Simulation summary

With HSE06, we obtain for As on Ga's site with added H near the interface of Al2O3 on cation-terminated In0.5Ga0.5As(001) (0.6 Å into the In0.5Ga0.5As from interface 1, the upper cation-terminated (001) face of In0.5Ga0.5As against Al2O3) (remark: one site in one model; a metastable level; the passivant doesn't stay bonded at the defect; this method missed its lab check) an ε(+3/+2) − E_VBM, In0.5Ga0.5As of 0.32 eV.